DFT results

## CoNiPt (Imm2), under biaxial strain of -1% in the (001) plane
EAM (force field) results
energy relative to the unstrained cell: 2.052 meV/atom
mean in-plane stress, positive in tension: -2.737 GPa

## AsO6PbSb (P312), +2.4% biaxial strain in (0001), no Poisson relaxation
PET-OMAD-S (machine-learned potential) results
energy relative to the unstrained cell: 16.27 meV/atom
mean in-plane stress, positive in tension: 7.456 GPa

## trigonal Te (P3121), +1% biaxial strain in the (0001) plane
PBEsol+D3(BJ) results
energy relative to the unstrained cell: 0.916 meV/atom
mean in-plane stress, positive in tension: 0.526 GPa

## K2ClBr (R-3m), -3% biaxial strain in the (0001) plane
BLYP results
energy relative to the unstrained cell: 5.514 meV/atom
mean in-plane stress, positive in tension: -0.749 GPa

## ordered Si0.5Ge0.5 (Cm), +2.4% strain along [010], no Poisson relaxation
CHGNet 0.3.0 (machine-learned potential) results
energy relative to the unstrained cell: 2.528 meV/atom
uniaxial stress, positive in tension: 1.479 GPa

## BiAlO3 (R3m), +1.5% uniaxial strain along [11-20]
PET-OMat-S (machine-learned potential) results
energy relative to the unstrained cell: -0.114 meV/atom
uniaxial stress, positive in tension: 0.557 GPa

## ZrW2MoN4 (P3m1), +2% uniaxial strain along [11-20]
PET-OMAD-S (machine-learned potential) results
energy relative to the unstrained cell: 5.149 meV/atom
uniaxial stress, positive in tension: 7.626 GPa

## Hf3S3Se5Ta, isolated sheet, biaxial strain ε_∥ = +2%
MACE-MPA-0 (machine-learned potential) results
energy relative to the unstrained cell: 7.126 meV/atom
mean in-plane stress, positive in tension: 1.386 N/m

## Fe3Mn2 (Fmmm), +1.2% strain applied along the [010] axis
MEAM (force field) results
energy relative to the unstrained cell: 1.003 meV/atom
uniaxial stress, positive in tension: 2.243 GPa

## ordered Hf0.5Zr0.5SiO4 (I-4m2), under biaxial strain of -1.5% in the (001) plane
MACE-MPA-0 (machine-learned potential) results
energy relative to the unstrained cell: 5.891 meV/atom
mean in-plane stress, positive in tension: -5.849 GPa

## tantalum dioxyfluoride (TaO2F) (P42/mmc), under biaxial strain of +3% in the (001) plane
DFT (LDA) results
energy relative to the unstrained cell: 38.78 meV/atom
mean in-plane stress, positive in tension: 13.50 GPa

## alpha-silicon nitride, +0.8% strain applied along the [0001] axis
PET-OMAD-S+D3(BJ) (machine-learned potential) results
energy relative to the unstrained cell: 0.741 meV/atom
uniaxial stress, positive in tension: 2.899 GPa

## Cd3Mg3SeTe5 (P3m1), applied [11-20]–[1-100] shear of +3%
PET-OMat-S (machine-learned potential) results
energy relative to the unstrained cell: 1.208 meV/atom
shear stress: 0.376 GPa

## LuLaTe6, sheet, -2.4% biaxial strain in its plane
PET-OMAD-S (machine-learned potential) results
energy relative to the unstrained cell: 15.78 meV/atom
mean in-plane stress, positive in tension: -4.827 N/m

## ReO3-type tungsten trioxide, -4.5% strain applied along the [001] axis
SevenNet-l3i5 (machine-learned potential) results
energy relative to the unstrained cell: 61.40 meV/atom
uniaxial stress, positive in tension: -32.26 GPa

## Ba4FeNiO8 (Pc), under biaxial strain of +2.25% in the (001) plane
CHGNet 0.3.0 (machine-learned potential) results
energy relative to the unstrained cell: 3.829 meV/atom
mean in-plane stress, positive in tension: 1.558 GPa

## ordered W0.5Mo0.5S2 (P-6m2), under biaxial strain of +1% in the (0001) plane
PET-OMat-S+D3(BJ) (machine-learned potential) results
energy relative to the unstrained cell: 2.833 meV/atom
mean in-plane stress, positive in tension: 2.575 GPa

## ScInN2 (P3m1), -0.75% biaxial strain in the (0001) plane
DFT-PBE results
energy relative to the unstrained cell: 1.146 meV/atom
mean in-plane stress, positive in tension: -1.608 GPa

## ZrSiC2 (R3m), +2.25% uniaxial strain along [0001]
WC results
energy relative to the unstrained cell: 6.116 meV/atom
uniaxial stress, positive in tension: 6.838 GPa

## F6LaLu (P2/m), +2.4% strain applied along the [010] axis
SevenNet-l3i5 (machine-learned potential) results
energy relative to the unstrained cell: 2.891 meV/atom
uniaxial stress, positive in tension: 2.389 GPa

## ordered Ta0.5Nb0.5Se4 (P422), under biaxial strain of +2.4% in the (001) plane
PET-OMAD-S (machine-learned potential) results
energy relative to the unstrained cell: 9.078 meV/atom
mean in-plane stress, positive in tension: 2.588 GPa

## CMoNTi2W (Imm2), +1.5% biaxial strain in (001), no Poisson relaxation
SevenNet-l3i5 (machine-learned potential) results
energy relative to the unstrained cell: 9.322 meV/atom
mean in-plane stress, positive in tension: 7.616 GPa

## Ge2Si (C2/m), under biaxial strain of -0.5% in the (001) plane
GFN1-xTB (tight binding) results
energy relative to the unstrained cell: 0.479 meV/atom
mean in-plane stress, positive in tension: -0.652 GPa

## N5V4Zr (Immm), +2.4% strain along [100], no Poisson relaxation
GFN1-xTB (tight binding) results
remark: doubtful: it relaxed to a cell whose proportions differ from the given one's by over 8%
energy relative to the unstrained cell: 5.838 meV/atom
uniaxial stress, positive in tension: 8.012 GPa

## ordered In0.5Ga0.5P0.5As0.5 (P-4m2), under biaxial strain of -3.6% in the (110) plane
DFT-PBE results
energy relative to the unstrained cell: 20.89 meV/atom
mean in-plane stress, positive in tension: -3.877 GPa

## BiSbTe3 (R3m), -3% strain applied along the [11-20] axis
PBE+D3(BJ) results
energy relative to the unstrained cell: 5.105 meV/atom
uniaxial stress, positive in tension: -1.609 GPa

## AlBN2 (Pm), under biaxial strain of +2.4% in the (001) plane
rev-vdW-DF2 results
energy relative to the unstrained cell: 10.58 meV/atom
mean in-plane stress, positive in tension: 7.353 GPa

## Cu4In3Sn (Pmm2), -1.2% strain applied along the [001] axis
DFT-PBE results
remark: doubtful
energy relative to the unstrained cell: 0.866 meV/atom

## hexagonal lanthanum oxide, under biaxial strain of +2% in the (0001) plane
PW91 results
energy relative to the unstrained cell: 9.056 meV/atom
mean in-plane stress, positive in tension: 4.158 GPa

## PbSeSnTe (P4/mmm), +3% strain along [100], no Poisson relaxation
DFT-PBE results
energy relative to the unstrained cell: 6.171 meV/atom
uniaxial stress, positive in tension: 2.136 GPa

## wurtzite AlAs (P63mc), +1% biaxial strain in the (0001) plane
PBE+D3(BJ) results
energy relative to the unstrained cell: 2.188 meV/atom
mean in-plane stress, positive in tension: 1.557 GPa

## InAlN2 (Pmn21), +1.5% biaxial strain in the (001) plane
PET-MAD-S 1.6 (machine-learned potential) results
energy relative to the unstrained cell: 6.102 meV/atom
mean in-plane stress, positive in tension: 5.030 GPa